With LDA on r2SCAN+rVV10 geometries, we obtain for a free-standing (011) slab of monoclinic (P21/c) Hf0.5Zr0.5O2 with 8 cation layers (planes occupied alternately by Hf and Zr, each termination modified by 1 × (2 N instead of 3 O) in a 38 Å² cell) (remark: not checked against measurements) a surface energy (mean of both faces, relative to the crystal and free NH3 and H2O at 0 K) of 3.78 J m-2, an excess energy over the bulk monoclinic (P21/c) polymorph and free NH3 and H2O molecules at 0 K of 1108.4 meV per cation, an energy to replace 3 O of the bare film with 2 N, using NH3 and producing H2O (negative if favored) of 4.744 eV and an abs. face-to-face vacuum-level offset of 0.04 eV. With one-shot HSE06 on r2SCAN+rVV10 orbitals and geometries, we obtain for a free-standing (211) film of 5 cation layers cut from antipolar orthorhombic (Pbca) HfO2 (indexed on a 10.0 × 5.2 × 5.0 Å cell, at +1.5% biaxial strain, bare) (remark: not checked against measurements; it may have no barrier to the lower form; only metastable) a surface energy (mean of both faces, relative to the equally strained crystal) of 1.31 J m-2 and a formation energy from unstrained monoclinic (P21/c) bulk of 451.8 meV per cation. Calculations on the (332) surface plane of titanium mononitride (TiN) [Fm-3m, cubic] (Ti-terminated (111) terraces with unreconstructed steps, PBEsol-preferred edge termination at μ halfway between the pure-element limits, least-coordinated atom Ti with 3 neighbours, N-rich by 0.67 atoms per period relative to bulk plus terraces) with r2SCAN+rVV10 on rescaled PBEsol geometries (remark: not checked against measurements; run without spin, though a magnetic state lies lower) yield a surface energy (chemical potentials midway between the pure elements' limits) of 4.01 J m-2. Calculations on a vacuum-separated ZrO2 (100) slab containing 8 cation planes and constructed from the tetragonal structure (space group P42/nmc) (indexed with a = 3.6 Å, b = 3.6 Å, c = 5.2 Å, (2×1) surface cell, unpassivated) with PBEsol on r2SCAN+rVV10 geometries (remark: not checked against measurements; it may have no barrier to the lower form; only metastable) yield a surface energy (mean of both faces) of 1.58 J m-2, an energy with respect to the bulk monoclinic (P21/c) phase of 540.6 meV per cation and an abs. face-to-face vacuum-level offset of 1.27 eV.